Simulation summary

1. periclase (MgO), magnesium-site rhenium, charge-state-specific ground-state geometry: HSE (remark: the supercell may bias an open shell's anisotropy; not checked against measurements) change in charged-state formation energy at E_F = VBM, q = +2, hydrostatic ΔV/V = -1.5% 96 meV, change in charged-state formation energy at E_F = VBM, q = +2, hydrostatic ΔV/V = +1.5% -91 meV, ΔE_f at -2% biaxial strain in the (001) plane, lowest-energy defect orientation, q = +2, E_F = E_VBM 282 meV, ΔE_f at +2% biaxial strain in the (001) plane, lowest-energy defect orientation, q = +2, E_F = E_VBM -108 meV, change in defect formation energy at -1% strain under uniaxial stress along [110] for charge state +2, most favorable orientation, Fermi level at the VBM 106 meV, change in defect formation energy at +1% strain under uniaxial stress along [110] for charge state +2, most favorable orientation, Fermi level at the VBM 50 meV
2. amorphous In-Ga-Zn oxide (In:Ga:Zn = 1:4:1), Ga atom (with a share of the trapped electrons; neighbours O at 1.92 and 2.04 Å; nearest metal Zn at 2.68 Å; 2.22 Å from the defect) at an O vacancy holding one H (charge -1; as H on metal; the missing O was bonded to 1 In, 2 Ga and 1 Zn; nearest metals Zn at 2.1 Å, In at 2.2 Å, Ga at 2.2 Å, Ga at 2.8 Å and Zn at 3.1 Å): r²SCAN (remark: a learned potential made the glass; it may ionize in a larger cell; metals trap two of the electrons, and in HSE06 such forms are almost never as stable as charge +1) change in atomic-sphere s occupancy Δn_s (same atom, with the defect minus without) 0.36
3. amorphous oxide of Ga and Zn in the atomic ratio 5:1, O atom (bonded to 3 Ga and 1 Zn; to 3 Ga without the defect; 3.45 Å from the defect) at interstitial H (charge +1; as a hydroxyl; nearest metals Ga at 2.5 Å, Ga at 2.6 Å, Ga at 2.6 Å, Ga at 2.7 Å and Ga at 3.3 Å): r²SCAN (remark: not checked against measurements; a learned potential made the glass; includes a lasting rearrangement of the glass; without the cell's charged background, about 0.2 eV higher per unit of positive charge; with the core hole its sign may differ) initial-state O 1s core-level shift (CLS) from the mean O binding energy in the defect-free film -0.05 eV, change in the atom's initial-state O 1s binding energy on introducing the defect -0.01 eV
4. thermal ALD of Mo5Si3 on Si-terminated Mo5Si3(110) from MoF6, then SiH2I2, doses: 10 Pa for 2 s then 100 Pa for 10 s, with 5 s purges: a mean-field microkinetic model on r2SCAN+rVV10//rev-vdW-DF2 (worse than guessing on published processes) (remark: this model missed its lab check; some by-products' volatility is assumed; saturation is unsure, as dense layers rebuild the surface; self-limited growth, off the film's composition; the amount may depend on the film's assumed reach) net Mo gain per ALD cycle at a substrate temperature of 400 °C 0.77 atoms/nm², net Si gain per ALD cycle at a substrate temperature of 400 °C 1.5 atoms/nm²